crystal, space group, case, functional, remark, defect formation energy [eV]
ordered Hf0.75Ti0.25C, "R-3m, rhombohedral", "neutral hafnium vacancy (V_Hf) (site 2 of 2), 32-atom cell, from the pure elements", DFT-PBE, doubtful: it includes the strain energy of another functional's geometry, 9.76
Li2MnV3O8, "R3, rhombohedral", "neutral oxygen vacancy (Vac_O) (next to 1 Mn and 3 V), 28-atom cell, from the pure elements", DFT-PBE, -, 4.81
chalcopyrite BeSiAs2, I-42d, "neutral As vacancy, 32-atom cell, from the pure elements", DFT (r2SCAN), -, 3.39
Sc3InN4, I4/mmm, "neutral N interstitial, 32-atom cell, from the pure elements", MACE-MPA-0 (machine-learned potential), -, 3.24
β-germanium(IV) nitride, "P6_3/m, hexagonal", "neutral nitrogen self-interstitial (N_i), 42-atom cell, N-rich", DFT-PBEsol, -, 4.45
ordered In0.5Al0.5As0.5Sb0.5, "R3m, rhombohedral", "neutral aluminum vacancy (V_Al), 28-atom cell, from the pure elements", DFT-PBEsol, -, 0.95
cubic perovskite CsCdF3, Pm-3m, "neutral Cu interstitial, 40-atom cell, from the pure elements", r2SCAN+D3(BJ), doubtful: it includes the strain energy of another functional's geometry, 4.45
Ag5Pb2O6, P-31m, "neutral N interstitial, 26-atom cell, from the pure elements", DFT-PBE, doubtful: it includes the strain energy of another functional's geometry, 2.91
Sb4Se3Te3, P-1, "neutral Te vacancy (3-fold site), 30-atom cell, from the pure elements", DFT-PBEsol, -, 1.32
Hf2W2C3, "R-3m, rhombohedral", "neutral hafnium vacancy (V_Hf), 28-atom cell, from the pure elements", DFT-PBE, -, 2.95
hexagonal perovskite rubidium nickel trichloride, -, "neutral rubidium vacancy (V_Rb), 30-atom cell, from the pure elements", DFT-PBE, -, 4.07
TiSeS, P-3m1, "neutral Ti vacancy (next to 6 Se), 24-atom cell, from the pure elements", optB88-vdW, doubtful: it includes the strain energy of another functional's geometry, 5.31
ordered BaZr0.5Ti0.5O3, "P4mm, tetragonal", "neutral oxygen vacancy (V_O) (next to 1 Ti), 30-atom cell, from the pure elements", WC, doubtful: it includes the strain energy of another functional's geometry, 5.81
ordered In0.875Ga0.125N, "P3m1, trigonal", "neutral indium vacancy (V_In) (site 5 of 7), 48-atom cell, from the pure elements", PET-OMat-S (machine-learned potential), -, 5.87
HfZr3S2Se6, Pm, "neutral Se vacancy (site 1 of 6), 24-atom cell, from the pure elements", PBE+D3(BJ), doubtful, 3.54
ordered In0.5Al0.5P, "P-4m2, tetragonal", "neutral indium antisite on the phosphorus site (In_P), 32-atom cell, from the pure elements", SevenNet-0 (machine-learned potential), -, 2.22
Al3GaP4, P-43m, "neutral Al vacancy, 32-atom cell, from the pure elements", DFT-PBEsol, -, 5.11
Na4RuPtSb4, "P-1, triclinic", "neutral platinum antisite on the sodium site (Pt_Na) (15-fold site), 30-atom cell, from the pure elements", BLYP, doubtful: it includes the strain energy of another functional's geometry, 1.01
ordered Cd0.5Zn0.5Se, "R3m, rhombohedral", "neutral zinc vacancy (V_Zn), 28-atom cell, from the pure elements", PET-OMat-S (machine-learned potential), -, 3.20
SiGe, P1, "neutral Si vacancy (site 3 of 4), 32-atom cell, Ge-rich", DFT-PBE, -, 2.05
Al2GaP3, "P3m1, trigonal", "neutral aluminum antisite on the phosphorus site (Al_P) (next to 4 Al), 24-atom cell, from the pure elements", DFT-PBE, doubtful, 3.89
ordered Cd0.75Zn0.25S, "P-43m, cubic", "neutral cadmium vacancy (V_Cd), 32-atom cell, from the pure elements", PET-OMat-S (machine-learned potential), -, 3.91
SnGeSi10, "Cm, monoclinic", "neutral silicon vacancy (V_Si) (site 2 of 6), 36-atom cell, from the pure elements", DFT (r2SCAN), doubtful, 2.50
NaPdPSe4, "Fmmm, orthorhombic", "neutral phosphorus self-interstitial (P_i), 28-atom cell, from the pure elements", DFT-PBEsol, -, 0.96